Computed values

r2SCAN+U run on PmMo3(BO3)4 [R32] (remark: 4f levels left out) finished: energy above hull = 32 meV/atom, density = 4.97 g/cm³, net moment without 4f moments = 0.00 μB per formula unit
r2SCAN+rVV10 run on C24H32N2O4 [P-1] finished: electron mass (at 15° from [10−1]) = 1.6 m_e, electron mass (at 8° from [101]) = 8.1 m_e
r²SCAN run on Nb2V4Zn3C3 [C2/c] finished: resistivity times mean free path along worst axis = 35.9 ×10⁻¹⁶ Ω m²
r²SCAN run on Cu3VO6 [Cmc2_1] finished: bulk modulus = 60 GPa